Simulation summary

one Si atom on free-standing monolayer 1H-WSe2 with two Se vacancies, one in each face and as close as they can be was studied in RPBE-D3(0) on r²SCAN+rVV10 geometries (remark: r2SCAN+rVV10 missed the one such barrier measured; bonds of the sheet break open; partly strain, at r2SCAN+rVV10's lattice constant), where its saddle-point energy for passage through the sheet relative to the isolated atom equals -2.10 eV and its energy at the transition state for passing through, with respect to adsorption on the pristine sheet equals -0.79 eV.
Within r²SCAN+rVV10, the band of the Si-N stretch of NH2 bonded to Ru and Si (mixed with the motion of the slab's own bonds; one mode per cell) at the reacting site after the step Ru(dmbd)(CO)3 → Ru(dmbd)(CO)2* + CO (dmbd = 2,3-dimethylbutadiene) on β-Si3N4(0001) with 6.0 NH2 and 6.0 NH per nm² (1.5 nm² cell) (remark: not checked against measurements; the product may have lower forms) is found to have an infrared intensity per cell for polarization perpendicular to the surface of 40 km/mol.
Within r²SCAN, Sb on Si's site next to Te on Si's site in diamond cubic Si (Fd-3m) (net spin 0 μB at charge +1 and 1 μB at charge 0) (remark: it has rearranged away from the named sites; depends on the cell's size; such barriers missed their lab check, and real ones can be far lower) is found to have an activation barrier for capture of an electron at charge +1, Marcus model of 0.01 eV.
Within rev-vdW-DF2//r²SCAN+rVV10, HNMe2 adsorbed on Ge(110), with one H on each top Ge atom (coverage 0.74 per nm², intact) (remark: not checked against measurements) is found to have an energy of adsorption, negative when adsorption is favorable of -0.31 eV.
The Mg-N pair (MgHf–NO) in HZO (HfZrO4) (Pc) (polar orthorhombic phase, Hf and Zr in alternate (001) planes, charge +3, at a 3-fold site of O, C1 symmetry, local vibrational mode: the 3rd highest of 3) was studied in HSE06 at r²SCAN's lattice (remark: its lab check passed, but had no case like this), where its harmonic wavenumber equals 891 cm⁻¹.
Within RPBE on r²SCAN geometries, a Bi dopant on a C site (BiC) in hexagonal tungsten carbide (WC) (P-6m2) (rich limits from the elemental reference phases or the onset of spontaneous vacancy formation, neglecting secondary compound phases) (remark: not checked against measurements) is found to have a Bi impurity formation energy in the W-rich limit, referenced to bulk Bi of 11.08 eV and a Bi impurity formation energy in the C-rich limit, referenced to bulk Bi of 11.49 eV.
Within r²SCAN, an O vacancy with added 2 H near the interface of amorphous La2O3 on amorphous SiO2 (0.5 Å into the amorphous La2O3 from interface 1) (remark: one site in one model; includes a wider rearrangement of the stack; its depth differs with its charge; the same calculation in HSE06 missed its lab check) is found to have a (+2/0) charge transition level above the a-La2O3 VBM of 2.48 eV.
An O atom (bonded to 1 Ga and 2 Zn at 1.83 to 2.01 Å) in amorphous gallium-zinc oxide (1:2 Ga:Zn) (sample 6, generated by quenching, no defect introduced) was studied in LAK on r²SCAN geometries (remark: such values missed their lab check; a learned potential made the glass), where its C_Q(¹⁷O) equals 3.64 MHz.
Within PBE0-D3(BJ)//ωB97X-D3(BJ), the gas-phase oxidative addition Mo(CH2CHCHCH2)2 + CH4 → MoH(CH2CHCHCH2)2(CH3) (remark: the same calculation in ωB97M-V missed its lab check on activation energies) is found to have an activation enthalpy ΔH‡ at 298 K for the triplet pathway from isolated reactants of 100.3 kJ mol⁻¹.
Within ωB97M-V//r²SCAN+rVV10, the reaction Hf* + 4 F* + 3 Si(CH3)3(OCH3)(g) → Hf vacancy + HfF(OCH3)3(g) + 3 SiF(CH3)3(g) at a top Hf atom (originally bonded to 6 F) on (-111) facet of HfF4 (1.78 nm² surface cell) (remark: r2SCAN+rVV10 missed its lab check on which materials etch) is found to have an overall reaction energy, normalized per atom removed of 2.64 eV.
The reaction Nb-O + HBr → Nb-Br + H-O of one molecule with one Nb-O bond in amorphous Nb2O5 (at one 1.94 Å bond picked as typical, with the attacked Nb bonded to 7 O, and the leaving O to 2 Nb at an angle of 166° to the bond) was studied in r²SCAN on r²SCAN+rVV10 geometries (remark: the same calculation in r2SCAN+rVV10 missed its lab check on reaction energies; a learned potential made the glass; other bonds change too; the search is unsure in glasses with a metal; the attacked bond doesn't fully break), where its product-state energy with the free molecule plus empty glass as the zero of energy (negative = more stable) equals 0.59 eV.
Within r²SCAN, an Mn atom inserted into amorphous InGaZnO4 (defect charge +3, ensemble average over cells) (remark: not checked against measurements; a learned potential made the glass; a lower path may be missing) is found to have a migration barrier over 10 Å from the lowest-energy site of 3.09 eV.
Within r²SCAN, an O atom (bonded to 4 In; 3.19 Å from the defect) at interstitial H (charge +1; as a hydroxyl; nearest metals In at 2.6 Å, In at 2.7 Å, In at 2.8 Å, In at 2.9 Å and In at 3.1 Å) in amorphous indium-zinc oxide (5:1 In:Zn) (remark: not checked against measurements; a learned potential made the glass; without the cell's charged background, about 0.2 eV higher per unit of positive charge; with the core hole its sign may differ) is found to have an initial-state chemical shift of the O 1s binding energy from its mean in the defect-free film of 0.13 eV and an O 1s binding energy shift in the initial-state approximation, relative to the same atom without the defect of -0.05 eV.
An O atom (bonded to 2 In and 2 Zn; to 3 In and 1 Zn without the defect; 2.25 Å from the defect) at an O vacancy holding one H (charge +1; as H on metal; the missing O was bonded to 1 In and 3 Zn; nearest metals Zn at 1.7 Å, Zn at 2.0 Å, Zn at 2.3 Å, In at 2.8 Å and In at 3.1 Å) in amorphous indium-zinc oxide (1:2 In:Zn) was studied in HSE06 on r²SCAN geometries (remark: such values missed their lab check; a learned potential made the glass; includes a lasting rearrangement of the glass; the sign means little, as η is near 1), where its C_Q(¹⁷O) equals -2.55 MHz.
Within ωB97M-V/SMD//B3LYP-D4, the aqueous cleavage of the Si-O bond of SiF3-OSi(OH)3 (a cluster model of SiO2) by HF2⁻ (no further explicit waters, etchant at 1 mol/L, associative path) (remark: this method missed its lab check; with so few waters the barrier may be far off) is found to have a Δ‡G at 25 °C (greatest increase from the reactants or any preceding local minimum) of 55.4 kJ mol⁻¹, a log10 of the Eyring rate constant per bond (s⁻¹) at 25 °C and 1 M etchant of 3.1 and a log10 of the bimolecular Eyring rate constant per bond (L mol⁻¹ s⁻¹, 25 °C, dilute limit) of 8.8.
Within PBEsol at r²SCAN's lattice, the B-Sc pair (BGa–ScGa) in wurtzite gallium(III) nitride (P63mc) (charge +1, Cs symmetry, local vibrational mode: the 3rd highest of 8, mostly of atoms other than the defect's B) is found to have a harmonic wavenumber of 807 cm⁻¹.